## YPaO4 in I41/amd
HSE06, on the structure from r²SCAN, of the electrons alone, at long wavelengths results
HSE06 birefringence: 0.040
refractive index from the HSE06 hybrid functional: 2.136

## BSb in F-43m
HSE06, on the structure from r²SCAN+rVV10, of the electrons alone, at long wavelengths results
HSE06 birefringence: 0.000
refractive index from the HSE06 hybrid functional: 3.194

## CaTa₂O₆ in P3̄1m
HSE06, on the structure from r²SCAN, of the electrons alone, at long wavelengths results
HSE06 birefringence: 0.298
refractive index from the HSE06 hybrid functional: 1.935

## 1T-GeI₂
HSE06, on the structure from r²SCAN+rVV10, of the electrons alone, at long wavelengths results
HSE06 birefringence: 0.558
refractive index from the HSE06 hybrid functional: 2.652

## Hf₂O₃Se in P2₁
HSE06, on the structure from r²SCAN+rVV10, of the electrons alone, at long wavelengths results
HSE06 birefringence: 0.077
refractive index from the HSE06 hybrid functional: 2.355

## gamma-SeO₂ in Pmc2₁
HSE06, on the structure from r²SCAN+rVV10, of the electrons alone, at long wavelengths results
HSE06 birefringence: 0.314
refractive index from the HSE06 hybrid functional: 1.944
measured: SeO2 (P42/mbc): size of the birefringence 0.03 (at 589 nm), refractive index 1.76 (at 589 nm)

## GdAuO3 in Pnma
HSE06, on the structure from r²SCAN, of the electrons alone, at long wavelengths results
HSE06 birefringence: 0.271
refractive index from the HSE06 hybrid functional: 2.268

## KSbTe2 in R-3m
HSE06, on the structure from r²SCAN+rVV10, of the electrons alone, at long wavelengths results
HSE06 birefringence: 1.414
refractive index from the HSE06 hybrid functional: 3.425